First-principles data

HSE12s+SOC gives a RbNaHg2Br6(11-20) slab [R-3] (slab thickness = 14.2 Å) (remark: doubtful: the cells may differ in a second way, such as a distortion that only some of them made, so their differences needn't come from the stated change) an electron affinity of 4.01 eV.

r2SCAN predicts that W2Mo [Cmcm] has a volume of 15.9 Å³ per atom.

r2SCAN predicts that a P dopant on an O site (next to 6 Sr) in BaSr3O4 [Pm-3m] (1/16 substitution) has a net spin moment of the cell of 1 μB.

HSE06 gives Ti2V4Pd3 [Fmm2] (remark: doubtful: it includes the strain energy of another functional's geometry) an energy of mixing from Ti2Pd and V2Pd in the I4/mmm structure of 33.53 meV/atom.